Simulation summary

Zn₂RhCa in R3m; WC; volume per atom 19.8 Å^3/atom
HgLi₂Br₄ in I4̄2m, at 1 GPa; GGA-PBEsol; volume per atom 26.5 Å^3/atom
CuMnAu₄ in P2/m; r2SCAN+rVV10; volume per atom 15.9 Å^3/atom
Ba₃B₂Hf₃O₁₂ in P6̄2m; SevenNet-0 (machine-learned potential); volume per atom 14.6 Å^3/atom
AuNiHfTi in P4mm; LDA; volume per atom 15.3 Å^3/atom
GaAu₂Ni in Pmmm; GGA-PBEsol; volume per atom 14.9 Å^3/atom
VWC₂ in P31m; MS0; volume per atom 10.5 Å^3/atom
TaNbWMo in P4mm; r²SCAN; volume per atom 16.7 Å^3/atom
CuCoLaCa in Amm2; AM05; volume per atom 21.8 Å^3/atom
ordered Mg₀.₄Hg₀.₆S₀.₂Te₀.₈ in R3m; vdW-DF-cx; volume per atom 33.3 Å^3/atom
Ni₃La₂Ge in P6̄m2, -0.5% (0001) biaxial strain; HSE; volume per atom 20.0 Å^3/atom
V₄CoTiHf₂Ge₄ in Amm2; GGA-PBEsol; volume per atom 15.2 Å^3/atom
Sc₄NS₃ in Cmmm; PET-MAD-S 1.6 (machine-learned potential); volume per atom 16.0 Å^3/atom
Ni₄Pt₂FeMn in C222; PET-OMat-S (machine-learned potential); volume per atom 12.4 Å^3/atom
In₄GaPd in P4/mmm; N12; volume per atom 22.9 Å^3/atom
BiRbO₂ in C2/c; MACE-MPA-0 (machine-learned potential); volume per atom 23.3 Å^3/atom